DFT results

1. InGa₂AlO₆ (space group Cm): DFT-PBEsol (remark: doubtful: the cell and its end members may not have kept one structure) energy of mixing from Ga3AlO6 and In3AlO6 in the Cm structure -8.428 meV/atom